Computed values

| crystal | symmetry | system | theory | result |
|---|---|---|---|---|
| As4S3Se3 | Cm, No. 8 | - | PBE+D3(BJ) | average layer spacing d_avg 6.476 angstrom |
| HfSi3O8 | P2/m, No. 10 | N atom occupying an O lattice site (site 2 of 4), N doping level: 12.5% | PBEsol | computed widest gap in the density of states around EF 0.795 eV; computed energy separation between the highest filled and lowest empty states 0.000 eV |